Calculations on Na6NiI8 in Fm-3m with r²SCAN+U+rVV10 yield a mean Bader charge on sodium atoms of 0.86 e, a mean Bader charge on nickel atoms of 0.85 e and a mean Bader charge on iodine atoms of -0.75 e.

Calculations on Sr6Pd2Zn in P-31m with r2SCAN meta-GGA yield a mean Bader charge on strontium atoms of 1.12 e, a mean Bader charge on palladium atoms of -2.12 e and a mean Bader charge on zinc atoms of -2.49 e.